Simulation summary

When orthorhombic CuSnAs2 in Pmn2_1 is calculated with r²SCAN, the real part of the relative permittivity at 633 nm is 2.9 and the imaginary part of the relative permittivity at 633 nm is 11.